Calculated properties

According to DD-PBE0 on HSE06 geometries, C on O's site next to Sr on Hf's site in monoclinic HfO2 [P21/c] (charge -1, spin 1/2, on the O site with 3 Hf at a mean 2.08 Å, about C1 symmetry, nucleus: Hf with 7 O at 2.04 to 2.23 Å, 3.11 Å from the atom with the most spin) has a net spin on the atom (in its Voronoi cell) of 0.010 electrons.
At the HSE06 level, a vanadium atom occupying a Si lattice site next to a vacant Si site in 4H-SiC (4H polytype, charge -1, spin 1, on the hexagonal site of Si and the quasi-cubic site of Si, about Cs symmetry, nucleus: Si with 4 C at 1.83 to 1.91 Å, 3.68 Å from the atom with the most spin, mean of 2 alike) shows a net spin on the atom (in its Voronoi cell) of 0.007 electrons, a net s spin on the atom (in its PAW sphere) of -0.003 electrons, a net p spin on the atom (in its PAW sphere) of -0.004 electrons and a net d spin on the atom (in its PAW sphere) of 0.009 electrons.